Simulation summary

ZrTeSe (P1), P1 order with 58% unlike pairs by BLYP (remark: doubtful: it includes the strain energy of another functional's geometry) → energy of formation -0.9 eV per atom
Ba₃SrAu₂O (Cmmm) by r2SCAN meta-GGA (remark: doubtful: it includes the strain energy of another functional's geometry) → energy of formation -1.2 eV per atom
In₃Cu₂Co₂Sb₃ (P3m1) by HSE06 hybrid DFT → energy of formation 0.1 eV per atom
MgLuCu₂ (Cmcm) by MACE-MPA-0 (machine-learned potential) → energy of formation -0.2 eV per atom
Ta₄CoP (P4/mcc) by optB88-vdW → energy of formation -0.4 eV per atom
HgIn4As4Te (R3m) by MACE-MPA-0 (machine-learned potential) → energy of formation -0.2 eV per atom
NbSiC₂ (P3m1) by vdW-DF-cx (remark: doubtful: it includes the strain energy of another functional's geometry) → energy of formation 0.0 eV per atom
KLiSn₄Br₁₀ (I422) by r2SCAN meta-GGA → energy of formation -1.2 eV per atom
Ni₃GeTe₂ (P6₃/mmc) by r2SCAN+rVV10 → energy of formation -0.3 eV per atom
NiPtAl₂ (P4/mmm) by DFT (PBEsol) → energy of formation -0.8 eV per atom
BaPd₂Sb₂ (I4/mmm) by SG4 → energy of formation -0.8 eV per atom
VMnFeMg (F4̄3m) by MS-PBEl (remark: doubtful) → energy of formation 0.1 eV per atom